Computed values

PBE run on stishovite (SiO₂) (P4₂/mnm), applied [001]–[100] shear of +1.2% finished: static relative permittivity = 11.6; vs lab value: unstrained SiO2 (amorphous, silica glass): static permittivity = 3.8 (298 K)
r2SCAN+D4 run on Cs₄Br₃Cl (Im3̄m) finished: average volume per atom = 38.7 Å^3/atom
LDA run on Zn₇SeTe₆ (R3̄m) finished: formation energy = -0.20 eV/atom
LDA run on La₂RuBiO₆ (Fm3̄m) finished: formation energy = -2.19 eV/atom
PBEsol run on Cs₂CuScCl₆ (P3̄m1), (112̄0) biaxial strain, ε = -0.5% finished: calculated smallest direct gap = 1.724 eV
MACE-MPA-0 (machine-learned potential) run on Au₂Ni₃Sn₂ (Cm) finished: formation energy = -0.09 eV/atom
PBE run on HfZr₃O₈ (C222), under biaxial strain of +2.25% in the (001) plane, other dimensions fixed (remark: doubtful) finished: directionally averaged hole effective mass (harmonic mean) = 1.281 m0
LAK run on VAlS₃ (R32) finished: total magnetic moment per atom = 0.40 μB/atom
SevenNet-0 (machine-learned potential) run on CaPbHf₂O₆ (Amm2) finished: compression modulus = 124 GPa
PET-OMAD-S (machine-learned potential) run on Cd₃ZnSe₄ (Pm) finished: compression modulus = 53 GPa
PBEsol run on NaTi₂CAs (P4mm), uniaxial strain ε = -1.2% along [100] (remark: doubtful) finished: DOS within ~0.2 eV of EF = 0.448 states/eV per atom
PBEsol run on LiHg3 (P63/mmc), +1.2% biaxial strain in the (0001) plane finished: strain component in the direction normal to (0001) = -1.597 %
LDA run on Zr₂CN (Pnnm) (remark: doubtful: it includes the strain energy of another functional's geometry) finished: ΔE vs. Pm order = 6.863 meV per atom
LDA run on rock-salt TaC (Fm-3m), +2.25% biaxial strain in the (110) plane, other dimensions held finished: DOS within ~0.2 eV of EF = 0.329 states/eV per atom, average vF = 9.122 10⁵ m/s
PET-OMat-S+D3(BJ) (machine-learned potential) run on In3V3N8 (P-6) finished: lowest zone-centre optic mode frequency (negative when imaginary) = -151.6 cm⁻¹
PBEsol run on CrGaF₅ (Immm), (010) biaxial strain, ε = +3% finished: cell length a = 3.861 Å, b lattice parameter = 6.172 Å, lattice parameter c = 7.872 Å, mass density = 3.837 g/cm³, average nearest-neighbor distance = 1.922 Å, smallest first-neighbour distance of gallium = 1.878 Å
optB88-vdW run on Rb₅Cl₃Br₂ (Immm), (001) biaxial strain, ε = -0.5% finished: conduction-band effective mass = 0.39 m0
PBEsol run on NiPt (R3̄m) finished: cell length a = 2.679 Å, lattice parameter c = 12.55 Å, mass density = 16.20 g/cm³, average nearest-neighbor distance = 2.602 Å, shortest Pt–X distance (X any atom) = 2.602 Å
PBE run on NaBiSn2O6 (P4mm) finished: conduction-band effective mass = 0.33 m0
PET-OMAD-S (machine-learned potential) run on Cd2SSe (P-4m2) finished: formation energy = -0.59 eV/atom
PBE run on AlAs, cell parameters taken from AlP finished: static relative permittivity = 10.6; vs lab value: unstrained AlAs (zincblende, F-43m): static permittivity = 10.1 (298 K)
LDA run on ZrVSiN (R3m) finished: DOS within ~0.2 eV of EF = 0.623 states/eV per atom, average vF = 3.306 10⁵ m/s
PBE run on HfSc (Cmmm) finished: DOS within ~0.2 eV of EF = 2.015 states/eV per atom
LDA run on TiCoSi (Pnma), -3% uniaxial strain along [010] (remark: doubtful: the average over energy may be far from the value at the Fermi level itself, and can even change the other way) finished: DOS within ~0.4 eV of EF = 0.756 states/eV per atom